DFT results

With r2SCAN+SOC, we obtain for the (101) surface of Ti5In4Al (P4/mmm) (11.6 Å film) a workfunction of 3.7 eV.
Calculations on a Ta$_3$Au$_2$(001) slab (I4/mmm) (22.8 Å slab) with WC yield a workfunction of 4.7 eV.
With HSEsol, we obtain for the (110) surface of V3AsN (Cmcm) (8.8 Å film) a workfunction of 4.0 eV.
Calculations on a MgCo$_5$Ga$_4$(110) slab (P4/mmm) (8.1 Å slab) with HISS (remark: doubtful) yield a workfunction of 4.2 eV.
With PBEsol, we obtain for a Sc$_5$CuZn$_4$(101) slab (P4/mmm) (9.6 Å slab) a workfunction of 3.6 eV.
With WC, we obtain for a Ti$_3$Zn$_2$O(001) slab (P4$_1$32) (10.1 Å slab) a workfunction of 3.1 eV.
Calculations on the (10-11) surface of Co2ZnSn4 (R-3m) (10.8 Å film) with r2SCAN+rVV10 yield a workfunction of 4.5 eV.
Calculations on a BaZnGe(11-20) slab (P6$_3$/mmc) (6.6 Å slab) with PBEsol yield a workfunction of 3.3 eV.
With PBEsol, we obtain for the (110) surface of CrAl (Imma) (8.6 Å film) (remark: doubtful) a workfunction of 4.2 eV.
Calculations on a Hf$_2$MoRu(110) slab (P4/mmm) (9.1 Å slab) with PBEsol yield a workfunction of 4.3 eV.
Calculations on a BaCa$_2$Mg$_2$In$_2$(11-20) slab (R-3m) (12.7 Å slab) with MS-B86bl yield a workfunction of 3.2 eV.
Calculations on a HfTa$_2$Mn$_3$(110) slab (P4/mmm) (8.6 Å slab) with r2SCAN yield a workfunction of 4.6 eV.